GLLB-SC gives MgTiRhAl (F-43m, no. 216) an average electron effective mass of 1.12 m_0. r²SCAN predicts that MgCd6Se5Te2 (R3m) has an average electron effective mass of 0.11 m_0. MS-PBEl predicts that Mg2Zn2CdO5 (Cm, no. 8) has an average electron effective mass of 0.24 m_0. WC gives Cs3AuCl2 (I4/mmm) an average electron effective mass of 0.46 m_0. GGA-PBEsol predicts that Mg2ZnSe2Te (I-4m2) has an average electron effective mass of 0.15 m_0. r2SCAN+D3(BJ)-ATM gives BaCdLa2O5 (Immm) an average electron effective mass of 0.81 m_0. GGA-PBEsol gives Sr2HgO3 (I4/mmm, no. 139) an average electron effective mass of 0.29 m_0. r²SCAN predicts that In2SnTe4S (P1, no. 1) (remark: doubtful: it relaxed to a cell whose proportions differ from the given one's by over 8%) has an average electron effective mass of 0.26 m_0. PBEsol+D3(BJ) gives Ca6Si2SO (C2/m, no. 12) an average electron effective mass of 0.20 m_0. DFT-LDA predicts that AgAuCdSiS4 (I-4, no. 82) has an average electron effective mass of 0.14 m_0. r²SCAN predicts that Sr2Ca4TeSe2S3 (C2, no. 5) (remark: doubtful) has an average electron effective mass of 0.41 m_0. GGA-PBEsol gives MgAs2O6 (C2/m) an average electron effective mass of 0.42 m_0. WC predicts that K2SiF2Cl4 (C2/m) has an average electron effective mass of 0.77 m_0. rVV10 gives At2Cl (C2, no. 5) an average electron effective mass of 0.60 m_0. r2SCAN+rVV10 gives Sc2PbTiO6 (R3, no. 146) an average electron effective mass of 3.11 m_0. vdW-DF2 predicts that Nb2S5 (C2/c, no. 15) has an average electron effective mass of 0.24 m_0. rVV10 predicts that Hf2SnSSe5 (P3m1) has an average electron effective mass of 0.45 m_0. r²SCAN predicts that Cu2GeSSe2 (Cmc21, no. 36) has an average electron effective mass of 0.07 m_0. r2SCAN+rVV10 gives CaGa2Sb2O7 (R32, no. 155) an average electron effective mass of 0.87 m_0. GGA-PBEsol predicts that Li2NaAuO (P4/mmm) (remark: doubtful) has an average electron effective mass of 0.29 m_0. MS-B86bl gives LiYAuAl (F-43m) (remark: doubtful: the gap is so narrow that the bands may be inverted) an average electron effective mass of 0.51 m_0. DFT-LDA gives CsKS (P4/nmm, no. 129) an average electron effective mass of 0.28 m_0. r²SCAN gives CuCNSe (R3m, no. 160) an average electron effective mass of 0.55 m_0. GGA-PBEsol gives NaHg2AlS4 (I-42m, no. 121) an average electron effective mass of 0.15 m_0. WC predicts that BaSrAuAs (F-43m) has an average electron effective mass of 0.13 m_0. r²SCAN predicts that Tl2PdCl3Br (Amm2, no. 38) has an average electron effective mass of 0.86 m_0. r²SCAN gives Sr4AlGa3O10 (Fmm2, no. 42) an average electron effective mass of 0.29 m_0. OFR2 predicts that H2Sb2ZrO6 (P-3m1, no. 164) has an average electron effective mass of 0.59 m_0. DFT-LDA predicts that Mg3GeC2N6 (C2/m, no. 12) has an average electron effective mass of 0.66 m_0. r²SCAN predicts that Be3Mg2CdSe6 (C2, no. 5) has an average electron effective mass of 0.22 m_0. mBJ gives InSbCl6 (P312) (remark: doubtful) an average electron effective mass of 1.81 m_0. GGA-PBEsol predicts that BaHfSb2O8 (C2/m, no. 12) has an average electron effective mass of 0.45 m_0.